Simulation summary

α-cristobalite SiO2(101) with 4.9 single silanols per nm², band of the twist of NH2 bonded to N and Ru (mixed with the bend of NH bonded to N and Ru; rock of NH2 bonded to N and Ru; one mode per cell) at the reacting site after the step O-Ru(EtCp)* + N2H4 → O-Ru(NHNH2)* + EtCpH (earlier: Ru(EtCp)(dmpd) binds at O-H and loses dmpd as Hdmpd; dmpd = 2,4-dimethylpentadienyl), 1.6 nm² cell by r2SCAN+rVV10 (remark: not checked against measurements; the product may have lower forms) → infrared intensity per cell for polarization perpendicular to the surface 0.8 km/mol